HSE06-D3(BJ)//r²SCAN+rVV10 run on amorphous HfO2 with 6.7 OH/nm², reaction O-H* + Ru(EtCp)2 → O-Ru(EtCp)* + EtCpH (Ru(EtCp)2 = bis(ethylcyclopentadienyl)ruthenium) at a full inhibitor layer of butanethiol (bound by BuSH + OH* → C4H9S* + H2O; 3.3 per nm²), less one molecule per cell,, 1.19 nm² surface unit cell (remark: not checked against measurements; a lower path may exist; one patch of a glass that a learned potential made) finished: transition-state energy relative to the separated reactants = 1.32 eV, activation barrier relative to the adsorbed state = 2.47 eV, transition-state destabilization by the inhibitor (positive if raised), inhibited minus uninhibited surface at their respective best sites = 0.59 eV
rev-vdW-DF2//r²SCAN+rVV10 run on clean (100)-oriented TiN surface, reaction Ru(PhEt)(Et-chd) → Ru(PhEt)* + Et-chd* (Ru(PhEt)(Et-chd) = (1-ethyl-1,4-cyclohexadiene)(ethylbenzene)ruthenium) at a full inhibitor layer of bis(dimethylamino)dimethylsilane (bound by SiMe2(NMe2)2 → SiC4H12N* + C2H6N*; 1.1 per nm²), 1.78 nm² surface unit cell (remark: not checked against measurements; a spectator ligand has slipped on or left its metal; a structure isn't fully relaxed; from a constrained structure, not a true saddle) finished: transition-state energy relative to the separated reactants = 2.25 eV, transition-state destabilization by the inhibitor (positive if raised), inhibited minus uninhibited surface at their respective best sites = 1.86 eV